vdW-DF2 run on benzotriazole adsorbed on Ru(0001), with a quarter layer of O in hcp hollows (2×2), associative (non-dissociative) adsorption at 0.99 nm⁻² finished: shortest bond from adsorbate N to surface Ru = 2.19 Å
vdW-DF2 run on HNMe2 adsorbed on bare RuAl(110), associative (non-dissociative) adsorption at 1.00 nm⁻² finished: shortest bond from adsorbate N to surface Ru = 2.40 Å